Simulation summary

crystal; space group; case; theory; remark; result
reaction of H3PO4 with Ge(OH)3–OGe(OH)3 (model compound for GeO2) that cleaves the Ge–O linkage in aqueous solution; -; no additional explicit waters, 1 M etchant, associative pathway; r2SCAN-D4/SMD//B3LYP-D4; "this method missed its lab check; the change with temperature is unreliable"; "lg(k/s⁻¹) per bond from Eyring theory at 80 °C and c(etchant) = 1 mol/L 7.6; lg(k/s⁻¹) per bond from Eyring theory at 160 °C and c(etchant) = 1 mol/L 7.5"
amorphous In-Ga oxide (In:Ga = 1:1); -; "O atom (bonded to 2 In and 2 Ga; 2.65 Å from the defect) at interstitial H (charge +1; as a hydroxyl; nearest metals In at 2.5 Å, Ga at 2.5 Å, Ga at 2.7 Å, Ga at 3.1 Å and Ga at 3.1 Å)"; DFT (r2SCAN); "such values missed their lab check; a learned potential made the glass; includes a lasting rearrangement of the glass; the sign means little, as η is near 1"; "oxygen-17 quadrupolar coupling C_Q -2.85 MHz; quadrupolar asymmetry parameter η_Q 0.97"
reaction of adsorbed HI with adsorbed Cl to give adsorbed HCl and adsorbed I on Rh(111) pre-covered with 6.0 Cl atoms per nm²; -; surface cell area 1.01 nm²; harmonic transition-state theory on optB88-vdW//rev-vdW-DF2; "the same calculation in rev-vdW-DF2 missed its lab check on clean surfaces' barriers; the barrier may be too low, as DFT didn't follow the whole path; DFT didn't follow the whole path"; "lg(k_f/s⁻¹) at 200 °C, site-normalised, unit coverages 5.8; lg(k_f/s⁻¹) at 300 °C, site-normalised, unit coverages 6.9; lg(k_f/s⁻¹) at 400 °C, site-normalised, unit coverages 7.7; log10 of the reverse reaction rate per site in s⁻¹ at unit coverages and 300 °C 2.2"
4H-carborundum; P63mc; Sc incorporated on the Si sublattice paired with Sc incorporated on the Si sublattice, both on k sites of Si, spin moment 0 μB in charge state 0 and 1 μB in charge state -1, metastable in charge state -1; HISS; "the spin is unsure; may be a broken-symmetry spin state"; "ΔQ (0/-1) 1.10 amu^½ Å; maximum displacement of any atom between the q = 0 and q = -1 geometries 0.13 Å"
bare hex-La2O3(0001); -; ordered monolayer of the thiol C10H5F17S (R-SH → RS* + H*, R = 1H,1H,2H,2H-perfluorodecyl, H* on a surface anion); BEEF-vdW on rev-vdW-DF2 geometries; "this kind of calculation missed its lab check; at one density or more, includes a rearrangement of the surface"; coverage Γ of lowest E per molecule (tested at 2.49, 2.99 and 3.74) 3.74 molecules/nm²
single hydrogen atom substituted into the copper lattice 5.4 Å beneath the (100) face; -; vacancy formation included, H at the side of the vacancy; rev-vdW-DF2; this method missed its lab check on pure metals; E_subst(H_Cu) relative to ½ H2(g) and Cu(s) 1.28 eV
(2×1)-reconstructed Si(100) surface with each dimer atom capped by one H; -; "surface Si atom (bonded to 3 Si, and to Mn of the adsorbate; 0.1 Å above the adsorbate-free surface's top heavy atom) beside the adsorbed product of the step Si-H* + MnCp2 → Si-Mn(C5H5)* + CpH, coverage = 0.85/nm2"; HSE06 ΔSCF on r2SCAN+rVV10 geometries; "its lab check passed, but had no case like this; the product may have lower forms"; "BE(Si 2p3/2) relative to E_vac of the surface prior to adsorption (single-line experimental calibration) 103.64 eV; XPS chemical shift of Si 2p3/2 from the substrate component -0.27 eV"
wurtzite AlN co-doped with Ca (8.33% of cation sites) and Zr (8.33% of cation sites); -; ε = +2% (biaxial), (0001) film, Al40Ca4Zr4N48 SQS supercell, collective wurtzite-to-wurtzite inversion via the layered-hexagonal geometry; r2SCAN+rVV10; -; "mean anion shift relative to the cation sublattice 1.042 Å; path-averaged effective charge of an anion -3.06 e"
HfSiO4; I41/amd; N on O's site next to Si on Hf's site, charge -1; DFT (r2SCAN); -; "q_Bader(O) at 2.9 Å from the defect centre (mean of 2 atoms, higher-valued of 2 distinct sets there) -1.47 e; average net Bader charge of 2 oxygen atoms at a distance of 3.2 Å from the defect centre -1.48 e; atoms-in-molecules (AIM) charge of one silicon atom 3.2 Å from the defect's center 3.19 e; average net Bader charge of 2 oxygen atoms at a distance of 3.3 Å from the defect centre -1.47 e; atoms-in-molecules (AIM) charge of one silicon atom 3.4 Å from the defect's center 3.20 e; average net Bader charge of 2 oxygen atoms at a distance of 3.6 Å from the defect centre -1.47 e"
In-Zn-O in the amorphous phase (In:Zn at. ratio 2:1); -; "In atom (bonded to 6 O; 3.01 Å from the defect) at an O vacancy with one H 3.1 Å away (charge -1; as H on metal; the missing O was bonded to 3 In; the metals nearest to the vacant site are In at 1.5 Å, In at 2.1 Å, In at 2.4 Å, Zn at 2.4 Å and In at 3.6 Å)"; DFT (r2SCAN); "such values missed their lab check, which had only other elements; a learned potential made the glass; it may ionize in a larger cell; metals trap two of the electrons, and in HSE06 such forms are almost never as stable as charge +1; includes a lasting rearrangement of the glass"; "C_Q(¹¹⁵In) 131 MHz; quadrupolar asymmetry parameter η_Q 0.65"
the aqueous cleavage of the Ga-O bond of GaCl2(H2O)-OGa(OH)2(H2O) (a cluster model of Ga2O3) by HCl; -; 3 further explicit waters, etchant at 1 mol/L, its parts already together, a path on which the metal first binds the new group; PBE0-D3(BJ)/SMD//B3LYP-D4; "this method missed its lab check; includes the metal's uptake of water; the metal may hold too few waters; forms with a further bridge, which can be much lower, were left out"; "G_rel of the reactant complex (RC) at 25 °C, with the infinitely separated reactants set to zero -25.2 kJ mol⁻¹; ΔG_TS1 relative to the sum of the isolated reactants (Ga–Cl bond making, T = 25 °C) 4.0 kJ mol⁻¹; relative free energy of the pre-cleavage intermediate carrying a new non-aqua ligand on the metal (25 °C, sum of isolated reactants set to zero) -37.9 kJ mol⁻¹; G_rel(TS2) at 25 °C (Ga–O bond rupture, isolated reactants = 0) 4.3 kJ mol⁻¹; ΔG(separated reactants → product complex) at 25 °C -29.1 kJ mol⁻¹"
zincblende zinc monoselenide; F-43m; H at an interstitial site, charge -1, atom: Zn with 1 H at 1.75 Å, 4 Se at 2.46 to 2.90 Å and 1 Zn at 2.95 Å, 1.8 Å from the defect; HSE06 ΔSCF on r2SCAN geometries; such values missed their lab check, which had only other elements; Zn 2p core-level shift relative to the perfect crystal -0.76 eV
monoclinic zirconium(IV) oxide; P21/c; Ca incorporated on the Zr sublattice paired with Si incorporated on the Zr sublattice, charge -2, C1 symmetry, local vibrational mode: the highest of 3, mainly a stretch of O-Si; DFT (r2SCAN); its lab check passed, but had no case like this; "vibrational frequency in the harmonic approximation 977 cm^-1; harmonic frequency with the defect's ²⁸Si replaced by ³⁰Si 971 cm^-1; ¹⁸O-labelled mode wavenumber in the harmonic approximation (label replacing one ¹⁶O at 1.62 Å from the Si of the defect) 937 cm^-1"
O monovacancy near the interface of Al2O3-capped, In-terminated InP(001); -; 2.5 Å into the amorphous Al2O3 from interface 1, the upper cation-terminated (001) face of InP against Al2O3, total charge +1, reaction: H in the O vacancy → the vacancy + H on a nearby anion; HISS; "one path at one site in one model; not checked against measurements"; "forward energy barrier 1.81 eV; reverse reaction barrier 0.42 eV; reaction energy 1.39 eV"
InGaZnO4 in the amorphous state; -; "O atom (bonded to 1 In, 1 Ga and 1 Zn; 3.22 Å from the defect) at an O vacancy with one H 2.2 Å away (charge -1; as H on metal; the missing O was bonded to 1 Ga and 2 Zn; the metals nearest to the vacant site are Zn at 1.6 Å, Ga at 1.7 Å, Zn at 1.7 Å, Zn at 2.7 Å and Zn at 3.3 Å)"; DFT (r2SCAN); "not checked against measurements; a learned potential made the glass; it may ionize in a larger cell; metals trap two of the electrons, and in HSE06 such forms are almost never as stable as charge +1; without the cell's charged background, about 0.2 eV higher per unit of positive charge; with the core hole its sign may differ"; "ΔE_B(O 1s, initial state) with respect to the pristine-film O average -0.48 eV; change in the atom's initial-state O 1s binding energy on introducing the defect -0.29 eV"
clean (010) surface of β-Ga2O3; -; Cl atom (bonded to 2 Ga of the surface) of reacted MoO2Cl2 (split into ClMoO2 (on Ga and O) and Cl (on Ga)), coverage = 0.73/nm2; PBEsol ΔSCF on r2SCAN+rVV10 geometries; "not checked against measurements; the surface is metastable, as it has a lower form; other products may be lower"; Cl 2p3/2 BE shift (reference: Cl attached to Mo in MoO2Cl2 vapor) -1.28 eV